With DFT (r2SCAN), we obtain for La2Cu4Zn3Ga (No. 115) a plasma frequency ω_p of 3.79 eV, a root mean square (RMS) electron velocity on the Fermi surface of 4.17 ×10⁵ m/s, a λ × ρ_0 of 15.5 ×10⁻¹⁶ Ω m², a plasma frequency along the direction where it is lowest of 3.09 eV, a maximum plasma energy ħω_p of 4.10 eV and a resistivity–mean free path product along the best axis of 13.0 ×10⁻¹⁶ Ω m².
Calculations on Ba8Ta7O24 (No. 156) with DFT (r2SCAN) yield a plasma frequency ω_p of 1.12 eV, a root mean square (RMS) electron velocity on the Fermi surface of 2.49 ×10⁵ m/s, a λ × ρ_0 of 109 ×10⁻¹⁶ Ω m², a plasma frequency along the direction where it is lowest of 0.04 eV, a maximum plasma energy ħω_p of 1.37 eV and a resistivity–mean free path product along the best axis of 72.6 ×10⁻¹⁶ Ω m².
With DFT (r2SCAN), we obtain for MnPdAs (P21/m) a plasma frequency ω_p of 2.77 eV, a root mean square (RMS) electron velocity on the Fermi surface of 3.10 ×10⁵ m/s, a λ × ρ_0 of 22.1 ×10⁻¹⁶ Ω m², a plasma frequency along the direction where it is lowest of 1.93 eV, a maximum plasma energy ħω_p of 3.68 eV and a resistivity–mean free path product along the best axis of 13.1 ×10⁻¹⁶ Ω m².
With r2SCAN+rVV10, we obtain for Pd2PtBi4 (C2/m) a plasma frequency ω_p of 5.36 eV, a root mean square (RMS) electron velocity on the Fermi surface of 8.14 ×10⁵ m/s, a λ × ρ_0 of 14.6 ×10⁻¹⁶ Ω m², a plasma frequency along the direction where it is lowest of 4.42 eV, a maximum plasma energy ħω_p of 6.11 eV and a resistivity–mean free path product along the best axis of 11.7 ×10⁻¹⁶ Ω m².
Calculations on MgTi2Al2 (No. 127) with DFT (r2SCAN) yield a plasma frequency ω_p of 1.94 eV, a root mean square (RMS) electron velocity on the Fermi surface of 1.63 ×10⁵ m/s, a λ × ρ_0 of 23.7 ×10⁻¹⁶ Ω m², a plasma frequency along the direction where it is lowest of 1.55 eV, a maximum plasma energy ħω_p of 2.56 eV and a resistivity–mean free path product along the best axis of 15.1 ×10⁻¹⁶ Ω m².
With DFT (r2SCAN), we obtain for Sc4TiAl5 (No. 123) a plasma frequency ω_p of 2.79 eV, a root mean square (RMS) electron velocity on the Fermi surface of 3.98 ×10⁵ m/s, a λ × ρ_0 of 26.7 ×10⁻¹⁶ Ω m², a plasma frequency along the direction where it is lowest of 2.35 eV, a maximum plasma energy ħω_p of 2.99 eV and a resistivity–mean free path product along the best axis of 23.6 ×10⁻¹⁶ Ω m².
With DFT (r2SCAN), we obtain for Hf6CuAl2 (No. 189) a plasma frequency ω_p of 3.99 eV, a root mean square (RMS) electron velocity on the Fermi surface of 4.11 ×10⁵ m/s, a λ × ρ_0 of 13.3 ×10⁻¹⁶ Ω m², a plasma frequency along the direction where it is lowest of 2.00 eV, a maximum plasma energy ħω_p of 6.30 eV and a resistivity–mean free path product along the best axis of 5.54 ×10⁻¹⁶ Ω m².
Calculations on Y2IrSe (No. 166) with DFT (r2SCAN) yield a plasma frequency ω_p of 3.99 eV, a root mean square (RMS) electron velocity on the Fermi surface of 5.04 ×10⁵ m/s, a λ × ρ_0 of 16.5 ×10⁻¹⁶ Ω m², a plasma frequency along the direction where it is lowest of 3.82 eV, a maximum plasma energy ħω_p of 4.08 eV and a resistivity–mean free path product along the best axis of 15.6 ×10⁻¹⁶ Ω m².
Calculations on Y3Ir (Pnma) with DFT (r2SCAN) yield a plasma frequency ω_p of 1.72 eV, a root mean square (RMS) electron velocity on the Fermi surface of 1.75 ×10⁵ m/s, a λ × ρ_0 of 32.6 ×10⁻¹⁶ Ω m², a plasma frequency along the direction where it is lowest of 1.63 eV, a maximum plasma energy ħω_p of 1.88 eV and a resistivity–mean free path product along the best axis of 29.7 ×10⁻¹⁶ Ω m².
Calculations on TiW2B2 (No. 127) with DFT (r2SCAN) yield a plasma frequency ω_p of 3.61 eV, a root mean square (RMS) electron velocity on the Fermi surface of 5.53 ×10⁵ m/s, a λ × ρ_0 of 21.6 ×10⁻¹⁶ Ω m², a plasma frequency along the direction where it is lowest of 3.40 eV, a maximum plasma energy ħω_p of 3.99 eV and a resistivity–mean free path product along the best axis of 18.6 ×10⁻¹⁶ Ω m².
With DFT (r2SCAN), we obtain for Sr2LaRhO6 (No. 14) a plasma frequency ω_p of 1.10 eV, a root mean square (RMS) electron velocity on the Fermi surface of 1.39 ×10⁵ m/s, a λ × ρ_0 of 61.9 ×10⁻¹⁶ Ω m², a plasma frequency along the direction where it is lowest of 0.93 eV, a maximum plasma energy ħω_p of 1.24 eV and a resistivity–mean free path product along the best axis of 49.6 ×10⁻¹⁶ Ω m².
Calculations on Mg2Pt4Zn3 (No. 12) with DFT (r2SCAN) yield a plasma frequency ω_p of 5.92 eV, a root mean square (RMS) electron velocity on the Fermi surface of 8.58 ×10⁵ m/s, a λ × ρ_0 of 12.7 ×10⁻¹⁶ Ω m², a plasma frequency along the direction where it is lowest of 4.62 eV, a maximum plasma energy ħω_p of 6.54 eV and a resistivity–mean free path product along the best axis of 10.8 ×10⁻¹⁶ Ω m².
Calculations on LaAu2InSn (P4/nmm) with DFT (r2SCAN) yield a plasma frequency ω_p of 4.63 eV, a root mean square (RMS) electron velocity on the Fermi surface of 7.21 ×10⁵ m/s, a λ × ρ_0 of 18.2 ×10⁻¹⁶ Ω m², a plasma frequency along the direction where it is lowest of 4.27 eV, a maximum plasma energy ħω_p of 4.79 eV and a resistivity–mean free path product along the best axis of 16.6 ×10⁻¹⁶ Ω m².
Calculations on La2Ni6ZnGe (No. 12) with DFT (r2SCAN) yield a plasma frequency ω_p of 2.41 eV, a root mean square (RMS) electron velocity on the Fermi surface of 2.43 ×10⁵ m/s, a λ × ρ_0 of 22.6 ×10⁻¹⁶ Ω m², a plasma frequency along the direction where it is lowest of 2.05 eV, a maximum plasma energy ħω_p of 2.69 eV and a resistivity–mean free path product along the best axis of 19.2 ×10⁻¹⁶ Ω m².
Calculations on CoIr4Ga5 (No. 123) with DFT (r2SCAN) yield a plasma frequency ω_p of 3.98 eV, a root mean square (RMS) electron velocity on the Fermi surface of 6.61 ×10⁵ m/s, a λ × ρ_0 of 22.9 ×10⁻¹⁶ Ω m², a plasma frequency along the direction where it is lowest of 2.48 eV, a maximum plasma energy ħω_p of 4.55 eV and a resistivity–mean free path product along the best axis of 17.5 ×10⁻¹⁶ Ω m².
Calculations on LaPt2Ga (No. 62) with DFT (r2SCAN) yield a plasma frequency ω_p of 2.95 eV, a root mean square (RMS) electron velocity on the Fermi surface of 4.23 ×10⁵ m/s, a λ × ρ_0 of 25.7 ×10⁻¹⁶ Ω m², a plasma frequency along the direction where it is lowest of 2.44 eV, a maximum plasma energy ħω_p of 3.51 eV and a resistivity–mean free path product along the best axis of 18.1 ×10⁻¹⁶ Ω m².
Calculations on Sr3Ni2Zn4 (No. 12) with DFT (r2SCAN) yield a plasma frequency ω_p of 3.46 eV, a root mean square (RMS) electron velocity on the Fermi surface of 4.44 ×10⁵ m/s, a λ × ρ_0 of 20.1 ×10⁻¹⁶ Ω m², a plasma frequency along the direction where it is lowest of 2.33 eV, a maximum plasma energy ħω_p of 4.20 eV and a resistivity–mean free path product along the best axis of 14.7 ×10⁻¹⁶ Ω m².
With DFT (r2SCAN), we obtain for Mg3ZnGa (No. 12) a plasma frequency ω_p of 6.45 eV, a root mean square (RMS) electron velocity on the Fermi surface of 10.1 ×10⁵ m/s, a λ × ρ_0 of 12.5 ×10⁻¹⁶ Ω m², a plasma frequency along the direction where it is lowest of 5.38 eV, a maximum plasma energy ħω_p of 7.71 eV and a resistivity–mean free path product along the best axis of 9.49 ×10⁻¹⁶ Ω m².
Calculations on Y3CuS (No. 62) with DFT (r2SCAN) yield a plasma frequency ω_p of 1.82 eV, a root mean square (RMS) electron velocity on the Fermi surface of 2.67 ×10⁵ m/s, a λ × ρ_0 of 42.6 ×10⁻¹⁶ Ω m², a plasma frequency along the direction where it is lowest of 0.97 eV, a maximum plasma energy ħω_p of 2.76 eV and a resistivity–mean free path product along the best axis of 19.0 ×10⁻¹⁶ Ω m².
With DFT (r2SCAN), we obtain for Ir2In3 (Immm) a plasma frequency ω_p of 4.96 eV, a root mean square (RMS) electron velocity on the Fermi surface of 6.90 ×10⁵ m/s, a λ × ρ_0 of 14.6 ×10⁻¹⁶ Ω m², a plasma frequency along the direction where it is lowest of 4.33 eV, a maximum plasma energy ħω_p of 5.45 eV and a resistivity–mean free path product along the best axis of 12.3 ×10⁻¹⁶ Ω m².
Calculations on CrRh12Ir3 (No. 123) with DFT (r2SCAN) yield a plasma frequency ω_p of 6.93 eV, a root mean square (RMS) electron velocity on the Fermi surface of 4.82 ×10⁵ m/s, a λ × ρ_0 of 5.34 ×10⁻¹⁶ Ω m², a plasma frequency along the direction where it is lowest of 5.95 eV, a maximum plasma energy ħω_p of 7.37 eV and a resistivity–mean free path product along the best axis of 4.73 ×10⁻¹⁶ Ω m².
Calculations on Ca6GaSb2 (No. 189) with r2SCAN+rVV10 yield a plasma frequency ω_p of 1.23 eV, a root mean square (RMS) electron velocity on the Fermi surface of 2.68 ×10⁵ m/s, a λ × ρ_0 of 101 ×10⁻¹⁶ Ω m², a plasma frequency along the direction where it is lowest of 1.06 eV, a maximum plasma energy ħω_p of 1.50 eV and a resistivity–mean free path product along the best axis of 70.2 ×10⁻¹⁶ Ω m².
With DFT (r2SCAN), we obtain for Mo2Zn9Al3 (No. 164) a plasma frequency ω_p of 3.80 eV, a root mean square (RMS) electron velocity on the Fermi surface of 5.81 ×10⁵ m/s, a λ × ρ_0 of 20.9 ×10⁻¹⁶ Ω m², a plasma frequency along the direction where it is lowest of 3.75 eV, a maximum plasma energy ħω_p of 3.89 eV and a resistivity–mean free path product along the best axis of 20.0 ×10⁻¹⁶ Ω m².
Calculations on Sr2In3Sn2 (No. 12) with DFT (r2SCAN) yield a plasma frequency ω_p of 3.63 eV, a root mean square (RMS) electron velocity on the Fermi surface of 7.39 ×10⁵ m/s, a λ × ρ_0 of 29.0 ×10⁻¹⁶ Ω m², a plasma frequency along the direction where it is lowest of 2.19 eV, a maximum plasma energy ħω_p of 4.42 eV and a resistivity–mean free path product along the best axis of 20.9 ×10⁻¹⁶ Ω m².
Calculations on Sc4Pd2CuAl (No. 166) with DFT (r2SCAN) yield a plasma frequency ω_p of 3.84 eV, a root mean square (RMS) electron velocity on the Fermi surface of 4.26 ×10⁵ m/s, a λ × ρ_0 of 14.9 ×10⁻¹⁶ Ω m², a plasma frequency along the direction where it is lowest of 3.69 eV, a maximum plasma energy ħω_p of 3.91 eV and a resistivity–mean free path product along the best axis of 14.4 ×10⁻¹⁶ Ω m².
With DFT (r2SCAN), we obtain for Pt2AgZn (No. 166) a plasma frequency ω_p of 7.28 eV, a root mean square (RMS) electron velocity on the Fermi surface of 8.43 ×10⁵ m/s, a λ × ρ_0 of 8.41 ×10⁻¹⁶ Ω m², a plasma frequency along the direction where it is lowest of 6.94 eV, a maximum plasma energy ħω_p of 7.45 eV and a resistivity–mean free path product along the best axis of 7.37 ×10⁻¹⁶ Ω m².
With DFT (r2SCAN), we obtain for Y2RuZn (P4/mmm) a plasma frequency ω_p of 5.18 eV, a root mean square (RMS) electron velocity on the Fermi surface of 5.80 ×10⁵ m/s, a λ × ρ_0 of 11.1 ×10⁻¹⁶ Ω m², a plasma frequency along the direction where it is lowest of 5.15 eV, a maximum plasma energy ħω_p of 5.24 eV and a resistivity–mean free path product along the best axis of 10.8 ×10⁻¹⁶ Ω m².
With DFT (r2SCAN), we obtain for Mn2TiSi (No. 123) a plasma frequency ω_p of 4.14 eV, a root mean square (RMS) electron velocity on the Fermi surface of 3.61 ×10⁵ m/s, a λ × ρ_0 of 11.6 ×10⁻¹⁶ Ω m², a plasma frequency along the direction where it is lowest of 3.29 eV, a maximum plasma energy ħω_p of 5.46 eV and a resistivity–mean free path product along the best axis of 8.45 ×10⁻¹⁶ Ω m².
With DFT (r2SCAN), we obtain for CoNi2InB (No. 123) a plasma frequency ω_p of 3.34 eV, a root mean square (RMS) electron velocity on the Fermi surface of 3.55 ×10⁵ m/s, a λ × ρ_0 of 16.6 ×10⁻¹⁶ Ω m², a plasma frequency along the direction where it is lowest of 2.56 eV, a maximum plasma energy ħω_p of 3.67 eV and a resistivity–mean free path product along the best axis of 13.9 ×10⁻¹⁶ Ω m².
Calculations on ZrIr3Si2 (No. 12) with DFT (r2SCAN) yield a plasma frequency ω_p of 2.33 eV, a root mean square (RMS) electron velocity on the Fermi surface of 2.60 ×10⁵ m/s, a λ × ρ_0 of 26.0 ×10⁻¹⁶ Ω m², a plasma frequency along the direction where it is lowest of 1.64 eV, a maximum plasma energy ħω_p of 2.75 eV and a resistivity–mean free path product along the best axis of 19.3 ×10⁻¹⁶ Ω m².
With r2SCAN+rVV10, we obtain for Ba2YSe3 (No. 164) a plasma frequency ω_p of 2.97 eV, a root mean square (RMS) electron velocity on the Fermi surface of 6.19 ×10⁵ m/s, a λ × ρ_0 of 35.2 ×10⁻¹⁶ Ω m², a plasma frequency along the direction where it is lowest of 1.62 eV, a maximum plasma energy ħω_p of 3.45 eV and a resistivity–mean free path product along the best axis of 26.3 ×10⁻¹⁶ Ω m².
Calculations on Cu3Au12In (P4/mmm) with DFT (r2SCAN) yield a plasma frequency ω_p of 6.92 eV, a root mean square (RMS) electron velocity on the Fermi surface of 10.3 ×10⁵ m/s, a λ × ρ_0 of 10.9 ×10⁻¹⁶ Ω m², a plasma frequency along the direction where it is lowest of 6.70 eV, a maximum plasma energy ħω_p of 7.02 eV and a resistivity–mean free path product along the best axis of 10.6 ×10⁻¹⁶ Ω m².